compound & system & functional & d(N_ads–Mo_surf), shortest [angstrom] & r(N–H) within the adsorbate [angstrom] \\
\hline
adsorbed NH2 on Mo(110) with preadsorbed PF3 at 3.6 per nm² & supercell area of 1.12 nm² & rev-vdW-DF2 & 2.16 & 1.03 \\